Cu replacing Ti (Cu_Ti) in rutile TiO2 in No. 136 (charge +2, spin 5/2, about C1 symmetry, nucleus: Cu with 6 O at 1.95 to 1.97 Å, part of the defect and with the most spin) was studied in DD-PBE0 on HSE06 geometries (remark: transition-metal guests' couplings missed their lab check; a lower, rearranged state exists; much of the isotropic part may be the PAW potential's error; the orbital term is left out, and may be large), where its ⁶³Cu isotropic hyperfine constant equals -125 MHz. A substitutional Mg dopant (Mg_Cu) in fcc Cu was studied in r2SCAN (remark: the same calculation in PBEsol missed its lab check), where its Ω_rel equals 5.4 Å^3, its biaxial strain coefficient of the formation energy, (111) plane, tensile strain positive equals -71 meV/% and its formation energy change per unit tensile strain under [100] uniaxial stress equals -9 meV/%. Within LAK with a full core hole on r²SCAN geometries, an O atom (of a hydroxyl; neighbours Zn at 1.97 Å (which has 4 O), Zn at 2.02 Å (4 O), In at 2.24 Å (6 O); H at 1.006 Å; 1.01 Å from the defect) at interstitial H (charge +1; as a hydroxyl; nearest metals Zn at 2.2 Å, Ga at 2.4 Å, Zn at 2.4 Å, In at 2.6 Å and In at 2.8 Å) in a-InGaZnO (In:Ga:Zn = 2:1:1) (remark: such values missed their lab check; a learned potential made the glass) is found to have an O K-edge XANES onset shift (same atom, with defect minus without) of 2.26 eV and an O K-edge NEXAFS centroid shift referenced to the same atom without the defect of 1.15 eV. Within r²SCAN+rVV10, a top Zr atom (originally bonded to already come out onto the surface, 6.4 Å from its site, and has 6 F) carrying 3 Cl (the surface has 3 F fewer) on fluorinated monoclinic ZrO2(-111), with 18.0 F per nm² (in a rebuilt form of the surface, 1.33 nm² cell) (remark: the surface has many rebuilt forms, and lower ones may exist; the surface is metastable, as it has a lower form) is found to have an atomic charge of Zr from Bader analysis of 2.55 e, a summed ligand Bader charge of -1.76 e, a distance the Zr atom is displaced outwards of 0.01 Å, a shortest zirconium–surface bond length of 2.20 Å and a CN of Zr to the surface (remaining bonds, excluding ligands) of 3.